{"compound": "CH3* on Rh(211)", "system": "slab cell with a surface area of 1.07 nm²", "method": "r2SCAN+rVV10//rev-vdW-DF2", "remark": "the slab's lower magnetic state isn't used", "adsorption energy per adsorbate averaged over the adlayer, 10.3 per square nanometre, negative if bound [eV]": -1.79}
{"compound": "isolated slab of 8 cation layers cleaved from bulk α-Al2O3 (corundum, R-3c) along the (01-12) plane", "system": "atomic oxygen chemisorbed as peroxide, 1 per side in each 24 Å² surface cell, axes of the 4.8 × 4.8 × 13.0 Å cell", "method": "r2SCAN+rVV10", "remark": "not checked against measurements", "average bond length of 3-fold coordinated surface O [Å]": 1.83, "avg. Bader charge of surface O (CN = 3) [e]": -1.64, "average bond length of 4-fold coordinated surface O [Å]": 1.92, "avg. Bader charge of surface O (CN = 4) [e]": -1.68, "mean bond length of peroxide O bound to 1 cation (at the surface) [Å]": 1.83, "mean Bader charge of peroxide O bound to 1 cation (at the surface) [e]": -0.65}
{"compound": "amorphous SiO2 with 2.1 OSiMe3 and 2.1 OH per nm²", "system": "etch step (*O)3Si(OH) + HF(g) → (*O)3SiF + H2O(g) (HF replacing OH), at the Si that starts bonded to O at 1.60, O at 1.61, O at 1.62 and O at 1.65 Å, whose 1.62 Å bond breaks, 1.45 nm² cell", "method": "r2SCAN+rVV10", "remark": "one patch of a glass that a learned potential made; one site of one small amorphous model", "zero-point energy term ΔZPE in the reaction barrier from the adsorbed state [eV]": -0.07, "zero-point correction to the barrier measured from the separated reactants [eV]": 0.02, "ΔZPE for reactant adsorption [eV]": 0.09, "vibrational zero-point energy of the separated products relative to that of the separated reactants [eV]": 0.01}
{"compound": "the gas-phase ion-pair formation e⁻ + PH(OMe) → PH⁻ + OCH3⁺ (rearranged) + e⁻", "method": "B2GP-PLYP-D3(BJ)//ωB97X-D3(BJ)", "remark": "not checked against measurements", "reaction threshold energy from thermochemistry at 0 K [eV]": 9.59}